Crystal, Theory, Remark, Adsorption energy from the free atom (negative if bound) [eV]
single Ga adatom on the Cu(100) surface, r2SCAN+rVV10, this method missed its lab check on metal adatoms, -3.416